DFT results

| Formula | Space group | System | Functional | Remark | Substitution energy [eV] |
|---|---|---|---|---|---|
| tetragonal Sc$_{2}$ZrGa$_{2}$ intermetallic | P4/mbm | silicon atom occupying a gallium lattice site, substitution level 1/12 | LDA | doubtful: it includes the strain energy of another functional's geometry | -0.49 |
| trigonal silicon carbide (SiC) | P3m1 | iridium atom occupying a silicon lattice site (site 5 of 5), substitution level 1/20 | HSE06 | doubtful: it includes the strain energy of another functional's geometry | 4.73 |
| triclinic AgP$_{2}$BiS$_{6}$ | P$\bar{1}$ | selenium atom occupying a sulfur lattice site (site 2 of 6), substitution level 1/24 | PBEsol | - | 0.25 |
| hexagonal BaSi$_{4}$O$_{9}$ | P$\bar{6}$c2 | rhodium atom occupying a silicon lattice site (4-fold site), substitution level 1/8 | MS1 | doubtful: it includes the strain energy of another functional's geometry | 8.03 |
| monoclinic ordered PbSnS$_{1.5}$Se$_{0.5}$ | Pm | aluminum atom occupying a tin lattice site (next to 4 S and 2 Se), substitution level 1/8 | HSE06 | doubtful: it includes the strain energy of another functional's geometry | -0.50 |
| double perovskite PtLa$_{2}$MgO$_{6}$ | - | calcium atom occupying a magnesium lattice site, substitution level 1/4 | r²SCAN+D3(BJ) | - | 0.23 |
| tetragonal UIrGa$_{5}$ intermetallic | P4/mmm | aluminum atom occupying a gallium lattice site (12-fold site), substitution level 1/20 | r2SCAN | - | 0.05 |
| tetragonal strontium orthostannate (Sr$_{2}$SnO$_{4}$) | P4$_{2}$/ncm | cadmium atom occupying a strontium lattice site, substitution level 1/8 | r2SCAN | - | 4.32 |
| HfNi2Si2 | I4/mmm | K substituting for Hf, 1 in 5 | r2SCAN | - | 4.11 |
| monoclinic GeSi$_{2}$ | P2/m | tin atom occupying a silicon lattice site (next to 2 Ge and 2 Si), substitution level 1/16 | HSE06 | doubtful: it includes the strain energy of another functional's geometry | 0.65 |
| tetragonal GdAg$_{2}$ intermetallic | I4/mmm | lanthanum atom occupying a gadolinium lattice site, substitution level 1/9 | MACE-MPA-0 (machine-learned potential) | - | 0.16 |
| BeZn3O4 | Pmn21 | In substituting for Zn (site 1 of 2), 1 in 12 | HSE06 | doubtful: it includes the strain energy of another functional's geometry | 1.86 |
| monoclinic ordered PbHf$_{0.75}$Ti$_{0.25}$O$_{3}$ | Pm | antimony atom occupying a lead lattice site (site 3 of 3), substitution level 1/8 | r2SCAN | - | 1.92 |
| γ-molybdenum monocarbide | P$\bar{6}$m2 | silver atom occupying a molybdenum lattice site, substitution level 1/18 | SevenNet-l3i5 (machine-learned potential) | - | 5.58 |
| rhombohedral TaNbW$_{2}$C$_{3}$ (tantalum niobium tungsten carbide) | R3m | nitrogen atom occupying a carbon lattice site (site 3 of 3), substitution level 1/12 | PBEsol | - | -0.82 |
| rhombohedral ordered In$_{0.625}$Ga$_{0.375}$As | R3 | lead atom occupying a gallium lattice site, substitution level 1/6 | SevenNet-l3i5 (machine-learned potential) | - | 0.50 |
| Zr3CoSi3 | C2/m | Mo substituting for Zr (7-fold site), 1 in 18 | MACE-MPA-0 (machine-learned potential) | - | 1.76 |
| stannite-type ZnCu$_{2}$GeTe$_{4}$ | - | silicon atom occupying a tellurium lattice site, substitution level 1/16 | PBEsol | - | 1.51 |
| monoclinic Co$_{9}$AgCu$_{2}$ intermetallic | C2/m | manganese atom occupying a copper lattice site, substitution level 1/8 | PBEsol | - | -0.12 |
| tetragonal InAg$_{2}$BSe$_{4}$ | I$\bar{4}$ | thallium atom occupying an indium lattice site, substitution level 1/4 | MS0 | doubtful: it includes the strain energy of another functional's geometry | 0.92 |
| orthorhombic NbPt$_{2}$ intermetallic | Immm | cadmium atom occupying a niobium lattice site, substitution level 1/9 | r2SCAN | - | 2.33 |
| TaSn2PtSe8 | P3m1 | S substituting for Se (site 5 of 8), 1 in 32 | HSE06 | doubtful: it includes the strain energy of another functional's geometry | 0.12 |
| GaAl3N2Sb2 | Cmm2 | S substituting for Sb, 1 in 8 | r²SCAN+SOC | doubtful: it includes the strain energy of another functional's geometry | -1.44 |
| cubic Ti$_{4}$Ir$_{7}$Si$_{6}$ (titanium iridium silicide) | Im$\bar{3}$m | scandium atom occupying a titanium lattice site, substitution level 1/8 | PBEsol | - | -1.07 |